Computed values

When a neutral Te atom on P's site in H-covered GaP(001)-2×2 (one H on each dimer, 1.18 nm² cell) is calculated with RPBE//r²SCAN+rVV10 (remark: r2SCAN+rVV10 missed its lab check; the dopant has lost some of that site's bonds), the segregation energy from the ninth atomic layer to the top atomic layer (a threefold site next to one anion) (negative if favourable) is -1.69 eV.